Calculated properties

crystal & case & functional & remark & Arrhenius activation energy of molecular desorption (250 °C) [eV] & log10 of the rate constant of molecular desorption in s⁻¹ (150 °C) & log10 of the rate constant of molecular desorption in s⁻¹ (250 °C) \\
\hline
non-crystalline SiO$_2$ with 4.1 surface OH groups per square nanometer & tetrakis(ethylmethylamido)hafnium adsorbed on a full inhibitor layer of bis(dimethylamino)dimethylsilane (bound by SiMe2(NMe2)2 + H* → SiC4H12N* + C2H7N; 2.1 per nm²), less one molecule per cell,, 1.45 nm² surface unit cell & transition-state theory on ωB97M-V//r2SCAN+rVV10 & not checked against measurements; one patch of a glass that a learned potential made; the reference layer relaxed to a lower form; the slab has a lower form; with estimated vibrations & 0.89 & 9.8 & 11.9 \\